| formula | system | method | remark | result |
|---|---|---|---|---|
| CH2CHC(O)CHCHCCH* dissociation to CHCHC(O)CHCHCCH* + H* at the (110) surface of molybdenum | - | optB88-vdW//rev-vdW-DF2 | the same calculation in rev-vdW-DF2 missed its lab check | activation energy from the adsorbed reactant 0.62 eV; transition-state energy referenced to the vapor-phase reactant -6.32 eV |
| decomposition step of surface-bound cyclic CH2CH2CH2CH2CH to cyclic CH2CH2CH2CHCH plus adsorbed H on Rh(211) | - | RPBE//rev-vdW-DF2 | - | activation energy from the adsorbed reactant 0.08 eV |
| decomposition step of surface-bound cyclic CCHCH(O)CHCHCH to cyclic CCCH(O)CHCHCH plus adsorbed H on Ru(10-15) | - | rev-vdW-DF2 | this method missed its lab check | activation energy from the adsorbed reactant 0.24 eV |
| the reaction cyclo[CCH(O)CHCH2CHCH]* → cyclo[CCH(O)CHCHCHCH]* + H* on Ir(211) | - | optB88-vdW//rev-vdW-DF2 | the same calculation in rev-vdW-DF2 missed its lab check | activation energy from the adsorbed reactant 0.67 eV |
| the reaction CH3NH* → CH2NH* + H* on Ni-terminated δ-Ni2Si(100) (axes b < a < c) | - | r2SCAN+rVV10//rev-vdW-DF2 | the same calculation in rev-vdW-DF2 missed its lab check | activation energy from the adsorbed reactant 0.89 eV |
| SiBr3CH3* dissociation into SiBr2CH3* and Br* on the Si-terminated C49-TiSi2(021) surface (a < c < b) | - | r2SCAN+rVV10//rev-vdW-DF2 | the same calculation in rev-vdW-DF2 missed its lab check | activation energy from the adsorbed reactant 0.60 eV; transition-state energy referenced to the vapor-phase reactant 0.14 eV |
| reaction Ta(N(CH3)2)2(NH3)* → Ta(N(CH3)2)2* + NH3* on N-terminated ε-TaN(10-11) | - | optB88-vdW//rev-vdW-DF2 | the same calculation in rev-vdW-DF2 missed its lab check | activation energy from the adsorbed reactant 0.69 eV |
| splitting of Al(CH3)2ClF* into Al(CH3)ClF* + CH3* on the mixed aluminum/rhodium-terminated RhAl(110) surface | - | RPBE//rev-vdW-DF2 | an earlier saddle may be higher | activation energy from the adsorbed reactant 0.39 eV |
| AlCl2I* -> AlClI* + Cl* on γ-TiAl(110) with Al termination | - | RPBE//rev-vdW-DF2 | - | activation energy from the adsorbed reactant 0.18 eV; transition-state energy referenced to the vapor-phase reactant -1.07 eV |
| the reaction CH3NH* → CH3N* + H* on Cu(111) | - | RPBE//rev-vdW-DF2 | - | activation energy from the adsorbed reactant 1.39 eV |
| CHOH(a) → CH(a) + OH(a) on the tungsten (110) surface | - | RPBE//rev-vdW-DF2 | - | activation energy from the adsorbed reactant 0.03 eV |
| the reaction CH2NCH2* → CH2NCH* + H* on Si-terminated tetragonal WSi2(112) | - | rev-vdW-DF2 | this method missed its lab check | activation energy from the adsorbed reactant 1.15 eV |
| CCCHCO(a) → CHCC(a) + CO(a) on the cobalt (0001) surface | - | r2SCAN+rVV10//rev-vdW-DF2 | the same calculation in rev-vdW-DF2 missed its lab check; its magnetic state may differ from rev-vdW-DF2's | activation energy from the adsorbed reactant 0.49 eV |
| SiCl2N(CH3)2* → N(CH3)2* + SiCl2* step on the Si-terminated IrSi(011) surface, indexed with b < a < c | - | RPBE//rev-vdW-DF2 | - | activation energy from the adsorbed reactant 0.48 eV |
| SiH3F* → SiH2F* + H* on the Mo/Si-terminated (110) surface of tetragonal MoSi2 | - | RPBE//rev-vdW-DF2 | it probably has a faster way to split | activation energy from the adsorbed reactant 0.04 eV; transition-state energy referenced to the vapor-phase reactant -0.64 eV |
| CH3NCH* → CH3N* + CH* on Si/CoSi2(111) (Si-terminated substrate, 13.5 added Si/nm²) | supercell area of 1.12 nm² | optB88-vdW//rev-vdW-DF2 | the same calculation in rev-vdW-DF2 missed its lab check on clean surfaces' barriers; the surface itself rearranges | activation energy from the adsorbed reactant 1.20 eV; reverse Ea relative to isolated adsorbed products 2.02 eV; ETS(covered) − ETS(clean), both relative to the gas phase -0.26 eV |
| C2 dissociation (C2* → 2 C*) on the mixed Al/Sc termination of Al3Sc(111) | - | rev-vdW-DF2 | this method missed its lab check; the surface itself rearranges | activation energy from the adsorbed reactant 1.31 eV |
| reaction cyclo[CH(SiCl3)CHCHCHCH]* → (Cp)* + SiCl3* on Ni/Si-terminated NiSi(010) (axes b < a < c) | - | rev-vdW-DF2 | this method missed its lab check | activation energy from the adsorbed reactant 1.77 eV; transition-state energy referenced to the vapor-phase reactant -0.52 eV |
| Ru(C2H4)Cl(CO)3* → RuCl(CO)3* + C2H4* on Al-terminated RuAl(100) | - | optB88-vdW//rev-vdW-DF2 | the same calculation in rev-vdW-DF2 missed its lab check; further bonds break past the saddle | activation energy from the adsorbed reactant 0.74 eV |
| H atom transfer from adsorbed CHNH2 to the Si-terminated NiSi2(111) surface, leaving CHNH* | - | rev-vdW-DF2 | this method missed its lab check | activation energy from the adsorbed reactant 0.75 eV |